| Crystal | Space group | Case | Theory | Result |
|---|---|---|---|---|
| Ca2Zn2S3Se (11-20) surface | P3m1 | 8.3 Å thick film | DFT (PBE) | E_vac − E_CBM 2.80 eV |
| Li4MnVCo2P4 | I-42m | - | SevenNet-l3i5 (machine-learned potential) | isotropic shear modulus μ (Hill approximation) 40.77 GPa; polycrystalline Young's modulus (Hill) 103.3 GPa; maximum zone-centre phonon frequency ω_max of the modelled cell 402.1 cm^-1; excess enthalpy over a mechanical mixture of P-4m2 Li2MnCoP2 and P-4m2 Li2VCoP2 -2.173 meV atom⁻¹; Poisson's ratio ν_H in the Hill approximation 0.267; speed of sound (longitudinal, polycrystalline) 5.836 km/s |
| CuO | P42/mmc | (101) surface, 10.3 Å film | DFT-LDA | electronic density of states near the Fermi level (within about 0.2 eV) 0.563 states/eV per atom |
| Au2CuSn intermetallic | P4mm | (110)-oriented surface, 5.0 Å thick film | DFT (PBEsol) | surface energy per unit area 0.71 J m⁻² |